Computed values

* orthorhombic ZrGa in Cmcm: DFT-HSE06 formation energy -0.73 eV per atom
* tetragonal RuTi<sub>4</sub>Al<sub>5</sub> in P4/mmm: PET-MAD-S 1.6 (machine-learned potential) formation energy -0.49 eV per atom
* monoclinic RhAg<sub>3</sub>Cu<sub>4</sub> in P2/m: SevenNet-0 (machine-learned potential) formation energy 0.17 eV per atom
* tetragonal Na5CoSeO2 in P4/mmm, tetragonal: DFT-r2SCAN formation energy -1.31 eV per atom
* Sr4TaSbN2O6 in Amm2: rSCAN (remark: doubtful: it includes the strain energy of another functional's geometry) formation energy -2.42 eV per atom
* Sc4SbTe4 in I4/m: PET-OMat-S (machine-learned potential) formation energy -1.11 eV per atom
* h-zirconium ruthenium phosphide in P-62m: DFT-PBEsol formation energy -1.21 eV per atom
* HfTiLiCuSn4 in Pmm2: rSCAN (remark: doubtful: it includes the strain energy of another functional's geometry) formation energy -0.20 eV per atom
* tetragonal Ba<sub>4</sub>SbTe<sub>2</sub>Br in I4/mmm: PET-OMAD-S+D3(BJ) (machine-learned potential) formation energy -1.67 eV per atom
* tetragonal Lu<sub>3</sub>Co<sub>2</sub>Zn in P4/mmm: BEEF-vdW formation energy -0.29 eV per atom
* Mo2Ag2CoAl3 in P4mm: PET-OMat-S (machine-learned potential) formation energy 0.10 eV per atom
* tetragonal HfZrTi<sub>2</sub>Pd<sub>2</sub> in I4/mmm, I4/mmm ordering, 100% unlike pairs: SevenNet-0 (machine-learned potential) formation energy -0.47 eV per atom
* C6H12N2Te4Sn in C2/c: DFT-PBEsol (remark: doubtful: it includes the strain energy of another functional's geometry) formation energy 0.01 eV per atom
* orthorhombic TiSnTe<sub>4</sub> in Cmc2<sub>1</sub>: rev-vdW-DF2 formation energy -0.39 eV per atom
* tetragonal Zr<sub>3</sub>Au in P4/mmm: DFT (LDA) (remark: doubtful: it includes the strain energy of another functional's geometry) formation energy -0.31 eV per atom
* tetragonal Ta<sub>2</sub>Mo<sub>2</sub>AgCu<sub>3</sub> in P4mm: DFT-r2SCAN formation energy 0.24 eV per atom
* Mn5Ge in R32: optB88-vdW (remark: not the ground state; doubtful) formation energy 0.05 eV per atom
* monoclinic PbLaFeSnO<sub>6</sub> in Pc: DFT-PBEsol (remark: not the ground state) formation energy -1.92 eV per atom
* hexagonal Zr<sub>5</sub>Ge in P-62m: DFT-PBEsol formation energy -0.21 eV per atom
* CdHg3Te4 in Pmn21: PET-OMAD-S (machine-learned potential) formation energy -0.19 eV per atom
* trigonal BeCdHgS<sub>3</sub> in P3m1: DFT-PBEsol formation energy -0.50 eV per atom
* rhombohedral Mg<sub>2</sub>ScVO<sub>6</sub> in R3: DFT-PBEsol formation energy -2.88 eV per atom
* trigonal InGaAl2N4 in P3m1: MACE-MPA-0 (machine-learned potential) formation energy -0.78 eV per atom
* orthorhombic Nb<sub>6</sub>Pd<sub>3</sub>Au in Amm2: DFT-PBEsol formation energy -0.25 eV per atom